{"formula": "elementary step SiHF* → SiH* + F* on the Si-terminated (210) surface of HfSi (cell with b < c < a)", "xc": "harmonic transition-state theory on r²SCAN+rVV10//rev-vdW-DF2", "remark": "the same calculation in rev-vdW-DF2 missed its lab check on barriers", "log₁₀ of the forward rate constant k_f (s⁻¹) at 200 °C": 11.1, "log₁₀ of the forward rate constant k_f (s⁻¹) at 300 °C": 11.5, "log₁₀ of the forward rate constant k_f (s⁻¹) at 400 °C": 11.7, "common logarithm of the rate constant of the back reaction in s⁻¹ per site, at 300 °C and unit coverages": 9.8}
{"formula": "CHCHCCHCHCHC* → CHCCHCHCHC* + CH* step on the Ni/Si-terminated NiSi(010) slab (bulk axes ordered b < a < c)", "xc": "harmonic transition-state theory on rev-vdW-DF2", "remark": "this method missed its lab check on barriers; the surface itself rearranges; the barrier may be too low, as DFT didn't follow the whole path", "log₁₀ of the forward rate constant k_f (s⁻¹) at 200 °C": -0.2, "log₁₀ of the forward rate constant k_f (s⁻¹) at 300 °C": 2.2, "log₁₀ of the forward rate constant k_f (s⁻¹) at 400 °C": 3.8, "common logarithm of the rate constant of the back reaction in s⁻¹ per site, at 300 °C and unit coverages": 4.7}
{"formula": "the reaction IrF6* → IrF5* + F* on Ir(100)", "xc": "harmonic transition-state theory on rev-vdW-DF2", "remark": "this method missed its lab check on barriers", "log₁₀ of the forward rate constant k_f (s⁻¹) at 200 °C": 12.2, "log₁₀ of the forward rate constant k_f (s⁻¹) at 300 °C": 12.3, "log₁₀ of the forward rate constant k_f (s⁻¹) at 400 °C": 12.4, "common logarithm of the rate constant of the back reaction in s⁻¹ per site, at 300 °C and unit coverages": -0.3, "log10 of the fraction of gas-phase collisions with the surface that lead to reaction at 300 °C": 0.0}
{"formula": "the reaction CH3CH2OH* → CH3CHOH* + H* on Mo(110) precovered with 4.5 N(CH3)2 per nm²", "case": "1.12 nm² cell", "xc": "harmonic transition-state theory on r²SCAN+rVV10//rev-vdW-DF2", "remark": "the same calculation in rev-vdW-DF2 missed its lab check on clean surfaces' barriers; the layer rearranges into a higher form than its reference, and a lower one may exist", "log₁₀ of the forward rate constant k_f (s⁻¹) at 200 °C": 5.3, "log₁₀ of the forward rate constant k_f (s⁻¹) at 300 °C": 6.3, "log₁₀ of the forward rate constant k_f (s⁻¹) at 400 °C": 7.1, "common logarithm of the rate constant of the back reaction in s⁻¹ per site, at 300 °C and unit coverages": 3.7, "log10(s_r) at 300 °C, with s_r the reactive sticking coefficient without blocking by the layer": -6.6}